| formula | space group | case | theory | remark | result |
|---|---|---|---|---|---|
| one adsorbed Os atom on an Ir(100) substrate | - | - | transition-state theory on RPBE with r2SCAN+rVV10's prefactor | the same calculation in r2SCAN+rVV10 missed its lab check on barriers | Γ$_{hop}$ per path in the easiest direction at 25 °C 3.2e-10 s⁻¹; Γ$_{hop}$ per path in the easiest direction at 100 °C 7.8e-06 s⁻¹; Γ$_{hop}$ per path in the easiest direction at 250 °C 0.78 s⁻¹; Γ$_{hop}$ per path in the easiest direction at 400 °C 460 s⁻¹ |
| a-In–Ga–Zn–O with cation ratio In:Ga:Zn = 2:1:3 | - | O atom (bonded to 2 In and 2 Zn; 3.33 Å from the defect) at interstitial H (charge +1; as a hydroxyl; nearest metals Ga at 2.4 Å, In at 2.5 Å, Zn at 2.6 Å, Zn at 2.7 Å and In at 3.2 Å) | DFT-r2SCAN | such values missed their lab check; a learned potential made the glass; includes a lasting rearrangement of the glass | nuclear quadrupole coupling constant C_Q of ¹⁷O 1.57 MHz; quadrupolar asymmetry 0.78 |
| OH-terminated α-cristobalite SiO$_{2}$(101), 4.9 single SiOH/nm² | - | reaction O-H* + Mn(MeCp)(CO)3 → O-Mn(CO)3* + MeCpH (first ligand exchange), 1.63 nm² cell | RPBE//r2SCAN+rVV10 | not checked against measurements | precursor-state adsorption energy before reaction (negative = bound) 0.20 eV; energy change on going from the separated reactants to the separated products 1.91 eV; reaction energy excluding product desorption (separated reactants to adsorbed products) 2.17 eV; energy cost of desorbing the gaseous product from the surface -0.26 eV |
| indium phosphide (InP) | F$\bar{4}$3m, cubic | Cu_i at the In core of the full 60° dislocation, Burgers vector 1/2⟨110⟩, line along ⟨110⟩, glide plane (111), core structure: glide set, with a 5/7 ring and a single period, one defect per 16.7 Å of line | DFT-r2SCAN | - | shortest interatomic distance to Cu at the core in charge state +1 2.19 Å; Löwdin charge on Cu at the dislocation core in charge state +1 0.72 e; lowest-energy site to core center distance (q = +1) 3.3 Å; excess Voronoi volume of its most stable site in the clean dislocation core, for charge state +1 10.1 % |
| ordered monolayer of NbOI$_{2}$-type NbOClI with alternating Cl and I bridges whose metals pair up across Cl | - | in a form with the metals paired across the other halogen, from a polar start, on its own relaxed lattice | DFT-PBEsol | not checked against measurements | total energy with respect to the polar structure 107.07 meV per 8-atom cell |
| alpha-Al$_{2}$O$_{3}$ | - | Y-F pair (Y$_{Al}$–F$_{O}$), in its lowest form at each charge | DFT-HSE06 | not checked against measurements | relaxation volume for q = +1, E$_{F}$ at the VBM 14.2 Å³; relaxation volume in charge state +1 with the Fermi level at the conduction band minimum 22.4 Å³; change in formation energy per unit tensile biaxial strain in the (001) plane for charge state +1 with the Fermi level at the valence band maximum -374 meV/%; dE_f/dε for uniaxial stress ∥ [100] (ε > 0 in tension, q = +1, E$_{F}$ = E$_{VBM}$, min. over orientations) -147 meV/%; maximum strain derivative of the defect formation energy over orientations, uniaxial tension along [100], charge state +1, Fermi level at the VBM -114 meV/% |
| wurtzite ZnO:Li (4.17% of cation sites) with compensating O vacancies (2.08% of O sites) | - | stress-free, one quasi-random Zn46Li2O47 cell | r2SCAN+rVV10 | - | average Born dynamical charge of Zn transverse to the c axis 2.07 e; mean Born effective charge of zinc parallel to the c axis 2.10 e; average Born dynamical charge of Li transverse to the c axis 1.00 e; mean Born effective charge of lithium parallel to the c axis 1.09 e; average Born dynamical charge of O transverse to the c axis -2.06 e; mean Born effective charge of oxygen parallel to the c axis -2.10 e |
| non-crystalline In-Ga oxide of metal composition In:Ga = 1:2 | - | O atom (bonded to 3 Ga; 3.21 Å from the defect) at an O vacancy (charge +2; the missing O was bonded to 2 In and 1 Ga; nearest metals Ga at 2.1 Å, In at 2.2 Å, In at 2.4 Å, Ga at 2.9 Å and Ga at 3.4 Å) | LAK on r2SCAN geometries | such values missed their lab check; a learned potential made the glass | nuclear quadrupole coupling constant C_Q of ¹⁷O 5.58 MHz |
| clean Ru(0001) + 1.3 O/nm² | - | recoil ejection of O from the surface, kick along the outward normal to the O atom, which has 3 O-Ru bonds to the surface and is outermost, 0.76 nm² cell at 0 K | r2SCAN+rVV10 on r2SCAN geometries | the same calculation in r2SCAN missed its lab check on differences between elements' cohesive energies | neutral O removal energy at frozen geometry 6.30 eV |
| hydroxylated monoclinic HfO$_{2}$ ($\bar{1}$11) facet with 2.3 terminal OH and 2.3 μ-OH groups per nm² | - | C atom (bonded to O and Co; C-O 1.16 Å, C-Co 1.73 Å) of intact adsorbed Co(CO)3(NO), coverage 0.76 per nm² | r2SCAN+rVV10 | a bond of the surface opens | vertical position with respect to the top non-H surface atom prior to adsorption 1.1 Å |
| N_O in the vicinity of the SiO$_{2}$/Si$_{3}$N$_{4}$ heterointerface | - | 5.2 Å into the amorphous SiO2 from interface 2, at a site bonded to 2 Si | TASK | one site in one model; one charge is only metastable; the same calculation in HSE06 missed its lab check | (+1/0) charge transition level above the a-Si$_{3}$N$_{4}$ VBM -1.91 eV |
| dimerized Si(100) (2×1) with a single Br chemisorbed on every dimer atom | - | one impact of a neutral 50 eV Ar atom, incident at 55° from the normal, on a line that passes 1.80 Å from Br 2.1 Å above the top and 1.84 Å from Br 2.1 Å above the top, slab at 0 K, depths below the host's highest atom, negative above it | r2SCAN molecular dynamics | one trajectory, not a mean | projectile kinetic energy at 304.5 fs 13.95 eV |
| reaction of H$_{2}$O with TiF$_{3}$(NH$_{2}$) in water to give NH$_{3}$ and TiF$_{3}$(OH) | - | undissociated molecules at 1 mol/L in pure water, no explicit solvent | DLPNO-CCSD(T)/CBS//B3LYP-D4 plus ωB97M-V/SMD solvation | checked against only a few measurements | Gibbs free energy of reaction at 25 °C -49.8 kJ mol⁻¹ |
| nitrogen vacancy near the HfO$_{2}$/GaN(0001) interface | - | 3.5 Å into the GaN from interface 2, the N face, (000-1), of GaN against HfO2, at a site bonded to 4 Ga | DFT-HSE06 | one site in one model; a metastable level; this method missed its lab check | (+3/+2) charge transition level above the VBM of GaN 0.85 eV; depth of the (+3/+2) level below the GaN conduction band minimum 2.36 eV; (+3/+2) charge transition level above the a-HfO$_{2}$ VBM 1.50 eV; E$_{C}$ − E$_{t}$ (+3/+2, a-HfO$_{2}$) 4.05 eV; (+2/+1) charge transition level above the VBM of GaN 0.72 eV; depth of the (+2/+1) level below the GaN conduction band minimum 2.49 eV |
| clean AlN(10$\bar{1}$0) | - | C atom (in C4F3; bonded to 2 C, and to N of the surface) of reacted hexafluorobutadiene (split into 3 × F (on Al) and C4F3 (on Al and N)), coverage 1.08 per nm² | HSE06 ΔSCF on r2SCAN+rVV10 geometries | its lab check passed, but had no case like this; other products may be lower; less sure, as electrons probably drifted into a level that the hole pulls down | C 1s binding energy (referenced to the vacuum level of the adsorbate-free surface, calibrated to one measured line) 291.63 eV |
| tantalum carbide (Ta$_{2}$C) | P$\bar{3}$m1, trigonal | Os substituting for Ta, rich limits set by the pure elements or spontaneous vacancies, ignoring other compounds | DFT-r2SCAN | not checked against measurements | defect formation energy of dissolved Os, Ta-rich chemical potentials, bulk Os reference 2.03 eV; defect formation energy of dissolved Os, C-rich chemical potentials, bulk Os reference 0.93 eV |
| a-Si:H (10% H, H$_{12}$Si$_{108}$ cell) | - | reaction Si-H + H2S → Si-SH + H2 of one molecule with one Si-H bond, at one 1.5 Å bond picked as typical, with the attacked Si bonded to 1 H and 3 Si, and the leaving H to 1 Si, with the molecule beside it, before it reacts | r2SCAN+rVV10 | a learned potential made the glass; other bonds change too | Bader charge on the attacked Si atom 0.65 e; atoms-in-molecules (AIM) net charge of the leaving hydrogen -0.62 e; AIM charge on the sulfur atom from the reactant molecule -0.06 e; Bader charge q(H) of the transferred atom 0.03 e |
| lone tin adatom on monolayer MoTe$_{2}$ | - | - | rev-vdW-DF2 | the same calculation in r2SCAN+rVV10 missed its lab check on metal adatoms; functionals disagree on its spin | adatom adsorption energy, E$_{ads}$ = E(slab+atom) − E(slab) − E(atom) -1.176 eV |
| antipolar orthorhombic (Pbca) ZrO2 with La on 12.5% of the cation sites and Mo on 6.25% of the cation sites | - | stress-free, one quasi-random Zr26La4Mo2O64 cell | r2SCAN+rVV10 | - | ECN of O 3.1; average bond length of O 2.136 Å |
| beta-SiC | - | Y substituting for Si, charge +1, 2 unpaired electrons, no free-carrier scattering, 1e20 defects/cm³ | PBEsol (partly with r2SCAN force constants) + T-matrix and Boltzmann transport | the same calculation in r2SCAN missed its lab check on dopants that give free carriers; leaves out scattering by the defect's spin or reorientation; may not be converged in the phonon mesh; from a small supercell, whose images affect the defect strongly | κ$_{lat}$ at 300 K with the defects modeled as pure mass disorder 222 W/mK |
| Al(CH$_{3}$)$_{2}$Cl* → Al(CH$_{3}$)$_{2}$* + Cl* on Al-terminated RuAl(100) with 3.1 Cp nm⁻² preadsorbed | - | 1.61 nm² cell | harmonic transition-state theory on rev-vdW-DF2 | this method missed its lab check on clean surfaces' barriers; the barrier may be far too high, as the top wasn't joined to the reactant; no saddle, as the path falls straight to the products; may be too fast, as any rise to the separated fragments isn't counted | log10 of the forward rate constant in s⁻¹ at 200 °C 3.1; log10 of the forward rate constant in s⁻¹ at 300 °C 4.3; log10 of the forward rate constant in s⁻¹ at 400 °C 5.1 |
| W | Im-3m | Mn on W's site next to a vacancy of W, in the lowest form on its migration path | DFT-r2SCAN | the same calculation in PBEsol missed its lab check | lowest eigenvalue of the elastic dipole tensor (positive for lattice expansion) -15.6 eV; intermediate principal elastic dipole component (sign convention: positive = expansive) -14.4 eV; highest principal component of the elastic dipole tensor, P$_{max}$ (positive for expansion of the host) -14.4 eV |
| (001) surface of β (C2/m) Ga2O3 | - | with water at a chemical potential of -1.5 eV from a free molecule's energy at 0 K, lowest termination found | r2SCAN+rVV10 | this method missed its lab check | γ 1.18 J m-2 |
| H-covered GaN(0001) with a 2×2 N-adatom reconstruction | - | reaction Ga(CH3)3(g) + H* → Ga(CH3)2* + CH4(g) (exchange with a surface group; the molecule's C atom bonds to the surface group's H atom, and the rest of the molecule stays on the surface) at a surface N adatom, 1.05 nm² cell | r2SCAN+rVV10 | not checked against measurements; a lower path may exist | energy barrier measured from the adsorbed state 1.11 eV; max(E$_{j}$ − E$_{i}$) over all states i and later states j of the reaction path, including the desorbed state 1.11 eV |
| second transition state in the aqueous cleavage of the Si-Si bond of Si(OH)3-SiH2PH2 (a cluster model of phosphorus-doped silicon) by water | - | 3 further explicit waters, in pure water, associative path; at this point: Si-Si breaks and H transfer | B3LYP-D4/C-PCM | - | Si–Si distance to the leaving group 3.087 Å; magnitude of the imaginary vibrational frequency 124 1/cm |
| non-crystalline Ga-Zn oxide of metal composition Ga:Zn = 2:1 | - | Ga atom (bonded to 4 O; 3.10 Å from the defect) at interstitial H (charge -1; as H on metal; nearest metals Zn at 1.7 Å, Zn at 1.7 Å, Ga at 2.5 Å, Ga at 3.1 Å and Ga at 3.3 Å) | LAK on r2SCAN geometries | such values missed their lab check; a learned potential made the glass; usually not the lowest form at this charge; includes a lasting rearrangement of the glass | ⁷¹Ga quadrupolar coupling constant C_Q -17.1 MHz |
| Pt_5 cluster supported on a MoSe$_{2}$ monolayer | - | unreacted with the surface | r2SCAN+rVV10 | this method missed its lab check; the flat form may be barely stable, or a saddle | heaped or upright minus flat-lying energy difference -1.28 eV |
| rupture of the Si-O bond in Si(OH)$_{3}$-OC(O)CH$_{3}$, a deposited SiO$_{2}$ cluster model, by OH⁻ (aq) | - | 3 further explicit waters, etchant at 1 mol/L, associative path | ωB97M-V/C-PCM//B3LYP-D4 | this method missed its lab check | ΔG‡ at 25 °C (maximum rise in G from the reactants or any prior minimum) 51.3 kJ mol⁻¹; log10 of the pseudo-first-order Eyring rate constant per bond in s⁻¹ at 25 °C and 1 mol/L etchant 3.8 |
| near-interfacial As vacancy in the Al$_{2}$O$_{3}$/InAs(001) heterostructure (In-terminated substrate) | - | 8.2 Å into the InAs from interface 2, the lower cation-terminated (001) face of InAs against Al2O3, at a site bonded to 4 In | TASK | one site in one model; includes a wider rearrangement of the stack; a charge may be bound only by the small cell; the same calculation in HSE06 missed its lab check | Hubbard U of the defect level, U_eff, with q = -2 as the middle charge state -0.13 eV |
| anatase TiO2 | I41/amd | Co on Ti's site, charge +2, spin 3/2, about C1 symmetry, nucleus: O with 1 Co at 1.78 Å and 2 Ti at 2.20 to 2.38 Å, 1.78 Å from the atom with the most spin | DFT-HSE06 | a lower, rearranged state exists | ¹⁷O principal hyperfine coupling constant (smallest in magnitude) 14.7 MHz; intermediate-magnitude principal value of the ¹⁷O hyperfine tensor 23.3 MHz; largest-magnitude principal value of the ¹⁷O hyperfine tensor -103 MHz; core-polarization contribution to the ¹⁷O isotropic hyperfine coupling constant 39.4 MHz |
| polar o-ZrO$_{2}$ with 6.25% of the cations replaced by La and 1.56% of the O sites left vacant as compensation | - | (111) film at +2% biaxial strain, one quasi-random Zr30La2O63 cell, lowest unconstrained path found for polarization reversal in 32 formula units | DFT-PBEsol | not checked against measurements | ferroelectric switching barrier 30.1 meV per formula unit |
| m-ZrO$_{2}$ | - | H-Sc pair (H$_{i}$–Sc$_{Zr}$), charge +1, spin 1/2, about C1 symmetry, nucleus: O with 2 Zr at 2.18 to 2.21 Å and 1 Sc at 2.27 Å, with the most spin | DFT-HSE06 | a lower, rearranged state exists | ¹⁷O principal hyperfine coupling constant (smallest in magnitude) 76.9 MHz; intermediate-magnitude principal value of the ¹⁷O hyperfine tensor 77.1 MHz; largest-magnitude principal value of the ¹⁷O hyperfine tensor -287 MHz; core-polarization contribution to the ¹⁷O isotropic hyperfine coupling constant 103 MHz |